{"formula": "α-cristobalite SiO2(101) with a single-silanol density of 4.9 nm⁻²", "case": "reaction O-SiCl3* + H2O + pyridine → O-SiCl2(OH)* + pyridine·HCl (co-reactant's ligand exchange; following O-H* + SiCl4 → O-SiCl3* + HCl; the grafted Si is bonded to one O of the surface), simulation cell of area 1.63 nm²", "xc": "rev-vdW-DF2//r²SCAN+rVV10", "remark": "not checked against measurements", "coadsorption energy of both molecules in the pre-reaction state, negative when bound [eV]": -1.68, "overall reaction energy ΔE (isolated reactants → isolated products) [eV]": -0.68, "reaction energy from separated reactants to separated products at the most favorable site found [eV]": -0.92, "ΔE_rxn from separated reactants to products still adsorbed on the surface [eV]": -2.09, "energy required to desorb the gaseous product [eV]": 1.41}